Computed values

When a Ga atom (bonded to 4 O; 1.96 Å from the defect) at an O vacancy (charge +2; the missing O was bonded to 2 In, 1 Ga and 1 Zn; nearest metals Ga at 2.0 Å, Zn at 2.0 Å, In at 2.2 Å, In at 2.7 Å and In at 2.8 Å) in low-density a-InGaZnO4 model with ρ = 5.53 g·cm⁻³ is calculated with r²SCAN (remark: such values missed their lab check; a learned potential made the glass), the ⁷¹Ga quadrupolar coupling constant C_Q is 5.5 MHz and the quadrupolar asymmetry parameter η_Q is 0.28.